* NiReO4 in No. 14: r²SCAN+U V/N 10.7 A^3/atom
* MgBrCl in P2/m: HSE06+D3 net spin moment 0.00 Bohr magnetons per atom